Simulation summary

With DFT-r2SCAN, we obtain for Rb2Lu2Ti3O10 [P21/c] an energy above competing phases of 15 meV/atom.